{"compound": "WMoO6", "space_group": "Cmcm", "system": "-1.5% biaxial strain in the (001) plane", "method": "SevenNet-l3i5 (machine-learned potential)", "elastic strain energy [meV atom⁻¹]": 7.419, "average in-plane normal stress (+ tensile, − compressive) [GPa]": -5.675}
{"compound": "orthorhombic titanium orthosilicate", "space_group": "Cmmm", "system": "+2% uniaxial strain parallel to [001]", "method": "GGA-PBE", "elastic strain energy [meV atom⁻¹]": 4.686, "uniaxial tensile stress (negative in compression) [GPa]": 8.075}
{"compound": "B2 NiAl", "space_group": "Pm-3m", "system": "-2% uniaxial strain along [111]", "method": "PET-OMAD-S (machine-learned potential)", "elastic strain energy [meV atom⁻¹]": 4.344, "uniaxial tensile stress (negative in compression) [GPa]": -6.097}
{"compound": "CuIn5Se8", "space_group": "P-42m", "system": "-2% biaxial strain in the (001) plane", "method": "PET-OMAD-S (machine-learned potential)", "elastic strain energy [meV atom⁻¹]": 3.115, "average in-plane normal stress (+ tensile, − compressive) [GPa]": -0.950}
{"compound": "InTe", "space_group": "R3m", "system": "+1.2% biaxial strain in the (0001) plane", "method": "PET-OMAD-S+D3(BJ) (machine-learned potential)", "elastic strain energy [meV atom⁻¹]": 1.650, "average in-plane normal stress (+ tensile, − compressive) [GPa]": 0.694}
{"compound": "tetragonal Li2MnCoAs2 (lithium manganese cobalt arsenide)", "space_group": "P-4m2", "system": "(001) plane strained biaxially by +2.4%, remaining dimensions unchanged", "method": "MACE-MPA-0 (machine-learned potential)", "elastic strain energy [meV atom⁻¹]": 7.589, "average in-plane normal stress (+ tensile, − compressive) [GPa]": 3.151}
{"compound": "hexagonal SnGe (tin germanide)", "space_group": "P63mc", "system": "+0.8% uniaxial strain parallel to [11-20]", "method": "r²SCAN", "elastic strain energy [meV atom⁻¹]": 0.549, "uniaxial tensile stress (negative in compression) [GPa]": 0.762}
{"compound": "HfZr2S3Se3", "space_group": "P3m1", "system": "-4.5% uniaxial strain along [11-20], other dimensions held", "method": "rev-vdW-DF2", "elastic strain energy [meV atom⁻¹]": 20.70, "uniaxial tensile stress (negative in compression) [GPa]": -6.277}
{"compound": "hexagonal Mo-Sn compound MoSn2", "space_group": "P6222", "system": "ε_biax = +0.8% in the (0001) plane", "method": "SevenNet-l3i5 (machine-learned potential)", "remark": "doubtful: it relaxed to a cell whose proportions differ from the given one's by over 8%", "elastic strain energy [meV atom⁻¹]": 0.418, "average in-plane normal stress (+ tensile, − compressive) [GPa]": 0.396}
{"compound": "hexagonal Zr5Sn3Se (zirconium tin selenide)", "space_group": "P63/mcm", "system": "ε_biax = -0.8% in the (0001) plane", "method": "PET-OMAD-S (machine-learned potential)", "elastic strain energy [meV atom⁻¹]": 2.111, "average in-plane normal stress (+ tensile, − compressive) [GPa]": -2.042}
{"compound": "Ba2MnVO6", "space_group": "Pmm2", "system": "-1.5% biaxial strain in the (001) plane", "method": "GGA-PBEsol", "remark": "doubtful", "elastic strain energy [meV atom⁻¹]": 4.905}
{"compound": "orthorhombic dibismuth triselenide", "space_group": "Pnma", "system": "ε_biax = -3% in the (010) plane", "method": "GFN1-xTB (tight binding)", "elastic strain energy [meV atom⁻¹]": 14.22, "average in-plane normal stress (+ tensile, − compressive) [GPa]": -3.082}
{"compound": "trigonal Al2GaAsSb2", "space_group": "P3m1", "system": "ε_biax = -1.5% in the (0001) plane", "method": "r²SCAN", "elastic strain energy [meV atom⁻¹]": 5.673, "average in-plane normal stress (+ tensile, − compressive) [GPa]": -2.174}
{"compound": "Co3NiGeSi3", "space_group": "R3", "system": "+2% biaxial strain in the (0001) plane, other dimensions held", "method": "GGA-PBEsol", "remark": "doubtful", "elastic strain energy [meV atom⁻¹]": 13.03}
{"compound": "SiGe", "space_group": "P-6m2", "system": "-1.6% uniaxial strain along [11-20]", "method": "Tersoff (force field)", "elastic strain energy [meV atom⁻¹]": 2.419, "uniaxial tensile stress (negative in compression) [GPa]": -2.259}
{"compound": "orthorhombic Sc2InAl3N6 (scandium indium aluminum nitride)", "space_group": "Amm2", "system": "ε_biax = -1% in the (001) plane", "method": "PET-OMAD-S (machine-learned potential)", "elastic strain energy [meV atom⁻¹]": 2.381, "average in-plane normal stress (+ tensile, − compressive) [GPa]": -3.754}